SevenNet-0 (machine-learned potential) run on NbN (Pm-3m) finished: lowest ω_opt(Γ) (< 0 if imaginary) = -45.65 cm⁻¹
LDA run on MgB2Se4 (I4/m) finished: directionally averaged hole effective mass (harmonic mean) = 0.475 m₀
PBEsol run on Mg2Zn3CdSe4Te2 (P1) finished: isotropic shear modulus μ (Hill approximation) = 19.07 GPa, VRH-averaged elastic modulus E = 50.90 GPa, highest Γ-point phonon frequency of the simulation cell = 287.0 cm⁻¹, enthalpy of mixing ΔH_mix from the Cm end members MgZn2Se2Te and MgCd2Se2Te = 0.109 meV atom⁻¹, Poisson's ratio νH in the Hill approximation = 0.334, speed of sound (longitudinal, polycrystalline) = 3.971 km/s
PBEsol run on Ba3SiO5 (P-43m) finished: formation energy = -2.90 eV per atom
LDA run on CaPdF6 (Fm-3m) (remark: doubtful) finished: directionally averaged hole effective mass (harmonic mean) = 4.328 m₀
r2SCAN+SOC run on ZrTiPd (P4/nmm) finished: formation energy = -0.46 eV per atom
HSE06 run on Ti2V3C4 (C2/m) finished: mean density of states in a window of roughly ±0.2 eV centred on EF = 0.301 states/eV per atom
r2SCAN run on K2MgGeSeS3 (Cm) finished: formation energy = -1.22 eV per atom
SOGGA11-X run on CsHO (Cmc21), on the lattice of RbHO finished: calculated bandgap = 7.20 eV
GW (G0W0@PBEsol) run on MgCd4SeS4 (I-4) finished: calculated bandgap = 2.17 eV
PBEsol run on ZnIn4Sb4S (R3m) finished: lowest ω_opt(Γ) (< 0 if imaginary) = 20.54 cm⁻¹
PBEsol run on B2PAs (I-42d) finished: calculated bandgap = 1.07 eV
r2SCAN+rVV10 run on SNF (P-421c), at 2 GPa finished: mean atomic volume = 13.0 A^3/atom
HISS run on Mg2Pt (C2/c) finished: mean atomic volume = 16.7 A^3/atom
PBEsol run on Y3NiAl5 (P-62m) finished: mean density of states in a window of roughly ±0.2 eV centred on EF = 0.346 states/eV per atom, isotropic shear modulus μ (Hill approximation) = 63.36 GPa, VRH-averaged elastic modulus E = 153.1 GPa, stiffness matrix element C11 = 157.8 GPa, stiffness matrix element C12 = 47.77 GPa, stiffness matrix element C13 = 58.77 GPa
r2SCAN run on SrSb2 (P21/m) finished: mean atomic volume = 32.7 A^3/atom